Computed values

ωB97X-D3(BJ) run on gaseous ZnEt, name: ethylzinc finished: Hirshfeld charge q(Zn) = 0.20 e, Hirshfeld (stockholder) charge of the coordinated ethyl group = -0.20 e, net Hirshfeld spin population at the Zn site = 0.71, Hirshfeld spin density on the ethyl group = 0.29
DD-PBE0 on HSE06 geometries run on MgO, carbon-on-oxygen substitution (C_O), charge -1, spin 1/2, about D3d symmetry, nucleus: O with 6 Mg at 2.10 to 2.11 Å, 5.95 Å from the atom with the most spin, mean of 6 alike finished: isotropic ¹⁷O HFCC = -0.37 MHz, anisotropic ¹⁷O hyperfine coupling constant b (A∥ = a + 2b) = -0.16 MHz, ¹⁷O CQ = 0.10 MHz, Voronoi atomic spin population ρ = 0.001 electrons
r2SCAN+rVV10//rev-vdW-DF2 run on CH3CCH3 on the Si-terminated (111) surface of C54-phase TiSi2 (remark: the same calculation in rev-vdW-DF2 missed its lab check) finished: formation energy w.r.t. CH4(g) + H2(g) = 2.56 eV
optB88-vdW//rev-vdW-DF2 run on ring fragment cyclo[C(CH(CH2)(CH3))CHCC(CH3)(O)CHCH] adsorbed on the Ru(10-15) facet (remark: the same calculation in rev-vdW-DF2 missed its lab check) finished: formation energy referenced to gas-phase CH4, H2O and H2 = 7.18 eV